Computed values

VNbO<sub>4</sub>(100) surface [Cmm2], 9.9 Å slab | HSE | electronic density of states near the Fermi level (within about 0.2 eV): 0.125 states/eV per atom | spin polarization near the Fermi level: 40.30 % | largest atomic spin magnetic moment: 1.668 μ_B
ScIrGa<sub>2</sub>, (110) slab, film thickness ~8 Å, plane indexed on the ordered lattice, Mg replacing the outermost Sc atoms | DFT-LDA | electronic density of states near the Fermi level (within about 0.2 eV): 0.406 states/eV per atom
Y<sub>4</sub>ZnGa<sub>3</sub>(010) surface [Imm2], 6.4 Å slab | HSE | electronic density of states near the Fermi level (within about 0.2 eV): 0.837 states/eV per atom
Zr3PtCu2Al3 [P-62m], (10-10) surface, 5.7 Å film | r²SCAN | electronic density of states near the Fermi level (within about 0.2 eV): 0.946 states/eV per atom
CoPtPdNi [I-4m2] | r²SCAN (remark: doubtful: the cell isn't fully relaxed) | electronic density of states near the Fermi level (within about 0.2 eV): 1.210 states/eV per atom | avg. Fermi velocity v<sub>F</sub>: 2.809 10⁵ m/s | spin polarization near the Fermi level: -72.43 % | largest atomic spin magnetic moment: 2.220 μ_B
YCu<sub>4</sub>Zn<sub>2</sub>(100) surface [I4/mmm], 12.7 Å slab | HISS | electronic density of states near the Fermi level (within about 0.2 eV): 0.284 states/eV per atom
Sr<sub>6</sub>GeN<sub>2</sub>(010) surface [C2/m], 5.3 Å slab | GGA-PBEsol | electronic density of states near the Fermi level (within about 0.2 eV): 0.469 states/eV per atom
TaSe<sub>2</sub> [R-3m], 2D form, 2-layer | vdW-DF2 | electronic density of states near the Fermi level (within about 0.2 eV): 0.701 states/eV per atom
Pt4CuSn [C2/m] | r²SCAN | electronic density of states near the Fermi level (within about 0.2 eV): 0.466 states/eV per atom
NiAgIn<sub>2</sub>(010) surface [Imm2], 10.8 Å slab | optB86b-vdW (remark: doubtful: the cell's symmetry or starting geometry may have kept it from a lower structure) | electronic density of states near the Fermi level (within about 0.2 eV): 0.457 states/eV per atom
CaAu<sub>4</sub>Ag<sub>2</sub> [I4/mmm] | DFT-LDA | electronic density of states near the Fermi level (within about 0.2 eV): 0.322 states/eV per atom
BiAs<sub>3</sub>(0001) surface [R-3m], 7.3 Å slab | DFT-LDA (remark: doubtful) | electronic density of states near the Fermi level (within about 0.2 eV): 0.192 states/eV per atom